Within hybrid DFT (HSE06), triclinic Nb2Sb12Te21 (#1) (small pair separation) is found to have a total spin magnetic moment of the cell of 2 μB and a largest local spin magnetic moment μ_spin of 1.029 μB.
a rhombohedral Ta2W3(10-11) slab (#166) (15.0 Å thick) was studied in DFT (PBEsol), where its electronic density of states near the Fermi level (within about 0.2 eV) equals 0.646 states/eV per atom.
Fe substituting for Ir (next to 3 Al and 6 Th) in ThIrAl (P31m) (1 in 9) was studied in DFT (PBEsol), where its energy of substitution equals 1.84 eV.
a monoclinic Mo2Rh2Pt5(1 0 0) slab (#12) (8.2 Å thick) was studied in r2SCAN+SOC, where its work function φ equals 4.99 eV.